DFT results

We ran phonons alone in r2SCAN, at 300 K on Y2AlSi [Amm2] (spin-orbit: if heavy) and found that its phonon-limited electrical resistivity at room temperature (r2SCAN, including any spin-orbit correction) is 37.40 μΩ cm and its electron MFP at room temperature (r²SCAN, incl. SOC correction if any) is 5.6 nm. We ran phonons alone in r2SCAN, at 300 K on Ba2NbO4 [P4/mmm] (spin-orbit: if heavy) and found that its phonon-limited electrical resistivity at room temperature (r2SCAN, including any spin-orbit correction) is 24.70 μΩ cm and its electron MFP at room temperature (r²SCAN, incl. SOC correction if any) is 12.5 nm.